Computed values

## Ge2BiSbTeSe4 (space group Cm)
MACE-MPA-0 (machine-learned potential) results
remark: doubtful: the cell and its end members may not have kept one structure
formation energy referenced to the Cm phases of Ge2BiSbTe5 and Ge2BiSbSe5: 7.589 meV per atom